compound  space group  case  functional  remark  result
YSc2Cu3O6  C2/m  -  WC  doubtful: it includes the strain energy of another functional's geometry  energy of mixing from ScCuO2 and YCuO2 in the R-3m structure 10.91 meV/atom
CsRbMg2P2  #99  -  PBEsol  -  long-wavelength refractive index (mean over directions) 2.557
hexagonal cadmium selenide  -  -1% uniaxial strain along [1-100]  PBEsol  -  energy relative to the unstrained cell 0.400 meV/atom; uniaxial stress, positive in tension -0.413 GPa
ZnCd3Te4  #160  -  HSE12s  -  theoretical band gap 1.6 eV